Computed values

DFT (PBEsol) run on adsorbed tantalum cluster of 6 atoms on clean ZrN(100), adsorption only, no surface reaction (remark: the same calculation in r2SCAN+rVV10 missed its lab check; a larger cell may hold a lower, longer shape) finished: heaped or upright minus flat-lying energy difference = 0.96 eV
RPBE run on Pt(111)-supported Bi5 cluster, adsorption only, no surface reaction (remark: the same calculation in r2SCAN+rVV10 missed its lab check; a larger cell may hold a lower, longer shape) finished: heaped or upright minus flat-lying energy difference = 1.85 eV
DFT (PBEsol) run on a 2-atom Zn cluster on hydroxylated monoclinic HfO2(-111), with 2.3 terminal OH and 2.3 bridging OH per nm², unreacted with the surface (remark: the same calculation in r2SCAN+rVV10 missed its lab check; the heaped form may be barely stable, or a saddle) finished: heaped or upright minus flat-lying energy difference = 0.30 eV
r²SCAN+rVV10 run on Co_3 supported on α-cristobalite SiO2(101) at a surface NH2 coverage of 4.9 nm⁻², adsorption only, no surface reaction (remark: this method missed its lab check; may include a change of the surface itself; the surface is metastable, as it has a lower form; the flat form isn't level) finished: heaped or upright minus flat-lying energy difference = 0.13 eV
rev-vdW-DF2 run on a 3-atom Zn cluster on monolayer h-BN, unreacted with the surface (remark: the same calculation in r2SCAN+rVV10 missed its lab check) finished: heaped or upright minus flat-lying energy difference = 0.13 eV
DFT (PBEsol) run on Ag_4 cluster on W(110) with a 1/2 ML (2×1) O overlayer in threefold hollows, adsorption only, no surface reaction (remark: the same calculation in r2SCAN+rVV10 missed its lab check; a larger cell may hold a lower, longer shape) finished: heaped or upright minus flat-lying energy difference = -0.39 eV
RPBE run on adsorbed gold cluster of 3 atoms on clean RuO2(110), adsorption only, no surface reaction (remark: the same calculation in r2SCAN+rVV10 missed its lab check; the slab's magnetism may be an artefact) finished: heaped or upright minus flat-lying energy difference = -0.60 eV
HSE06+D3(BJ)//r²SCAN+rVV10 run on 4-atom Mg cluster on β-Si3N4(10-10) with 4.5 NH2 and 4.5 NH per nm², adsorption only, no surface reaction (remark: the same calculation in r2SCAN+rVV10 missed its lab check; may include a change of the surface itself; the flat form isn't level) finished: heaped or upright minus flat-lying energy difference = -0.34 eV
DFT (PBEsol) run on Sn_4 cluster on monolayer MoTe2, adsorption only, no surface reaction (remark: the same calculation in r2SCAN+rVV10 missed its lab check) finished: heaped or upright minus flat-lying energy difference = 0.60 eV
DFT (PBEsol) run on Nb_5 cluster on monolayer WS2, adsorption only, no surface reaction (remark: the same calculation in r2SCAN+rVV10 missed its lab check; the flat form isn't level) finished: heaped or upright minus flat-lying energy difference = -1.62 eV
HSE06+D3(BJ)//r²SCAN+rVV10 run on Ir_6 cluster on the clean m-WO3(001) surface, adsorption only, no surface reaction (remark: the same calculation in r2SCAN+rVV10 missed its lab check; the program warned about an electronic state) finished: heaped or upright minus flat-lying energy difference = -2.35 eV
r²SCAN+rVV10 run on supported Nb_6 cluster on bare θ-TaN(0001), Ta-terminated, adsorption only, no surface reaction (remark: this method missed its lab check; a larger cell may hold a lower, longer shape; the program warned about an electronic state; the slab's magnetism may be an artefact) finished: heaped or upright minus flat-lying energy difference = 0.37 eV
r²SCAN+rVV10 run on Cu(111)-supported Zn2 cluster, adsorption only, no surface reaction (remark: this method missed its lab check) finished: heaped or upright minus flat-lying energy difference = 0.91 eV
HSE06+D3(BJ)//r²SCAN+rVV10 run on Bi_4 cluster on monolayer MoSe2, adsorption only, no surface reaction (remark: the same calculation in r2SCAN+rVV10 missed its lab check; the flat form isn't level) finished: heaped or upright minus flat-lying energy difference = -1.51 eV
RPBE run on 3-atom Sn cluster on bare W-terminated WC(0001), adsorption only, no surface reaction (remark: the same calculation in r2SCAN+rVV10 missed its lab check) finished: heaped or upright minus flat-lying energy difference = 1.99 eV
r²SCAN+rVV10 run on adsorbed antimony cluster of 6 atoms on clean TaC(100), adsorption only, no surface reaction (remark: this method missed its lab check) finished: heaped or upright minus flat-lying energy difference = 0.68 eV
HSE06+D3(BJ)//r²SCAN+rVV10 run on Zn cluster of 6 atoms on the hydroxylated α-Al2O3(0001) surface, with 15.3 bridging OH per nm², adsorption only, no surface reaction (remark: the same calculation in r2SCAN+rVV10 missed its lab check; the flat form isn't level) finished: heaped or upright minus flat-lying energy difference = -0.16 eV
RPBE run on adsorbed gold cluster of 3 atoms on clean NiAl(110), adsorption only, no surface reaction (remark: the same calculation in r2SCAN+rVV10 missed its lab check) finished: heaped or upright minus flat-lying energy difference = 0.40 eV
DFT (PBEsol) run on Sb_2 on F-terminated TiN(111), F filling every site of the next N layer, adsorption only, no surface reaction (remark: the same calculation in r2SCAN+rVV10 missed its lab check; an idealized termination) finished: heaped or upright minus flat-lying energy difference = -0.01 eV
DFT (PBEsol) run on Ir_5 cluster on the clean m-ZrO2(-111) surface, adsorption only, no surface reaction (remark: the same calculation in r2SCAN+rVV10 missed its lab check; the flat form isn't level) finished: heaped or upright minus flat-lying energy difference = -0.88 eV
HSE06+D3(BJ)//r²SCAN+rVV10 run on 4-atom Ni cluster on clean Si(100), p(2×2) asymmetric-dimer reconstruction, adsorption only, no surface reaction (remark: the same calculation in r2SCAN+rVV10 missed its lab check; an atom lies within the surface; may include a change of the surface itself; the lowest form lies wholly beneath the top layer; rests on an intact structure that is metastable against reacting with the surface; the flat form may be barely stable, or a saddle; the flat form isn't level) finished: heaped or upright minus flat-lying energy difference = 1.65 eV
DFT (PBEsol) run on cluster of 4 rhenium atoms on the otherwise adsorbate-free (110) face of rutile TiO2, adsorption only, no surface reaction (remark: the same calculation in r2SCAN+rVV10 missed its lab check; rests on an intact structure that is metastable against reacting with the surface; depends on the slab's thickness) finished: heaped or upright minus flat-lying energy difference = -0.18 eV
rev-vdW-DF2 run on Fe_5/1T-PtSe2 (monolayer), adsorption only, no surface reaction (remark: the same calculation in r2SCAN+rVV10 missed its lab check; rests on an intact structure that is metastable against reacting with the surface; the flat form isn't level) finished: heaped or upright minus flat-lying energy difference = -0.28 eV
r²SCAN+rVV10 run on a 4-atom Au cluster on bare InP(110), unreacted with the surface (remark: this method missed its lab check; rests on an intact structure that is metastable against reacting with the surface; the flat form isn't level) finished: heaped or upright minus flat-lying energy difference = 0.74 eV